Computed values

## amorphous In-Ga mixed oxide with a molar In-to-Ga ratio of 1:1, In atom (bonded to 5 O at 2.07 to 2.17 Å), defect-free, melt-quenched sample 6
r2SCAN results
remark: such values missed their lab check, which had only other elements; a learned potential made the glass
nuclear quadrupole interaction constant C_Q(¹¹⁵In): 232 MHz
ηQ: 0.49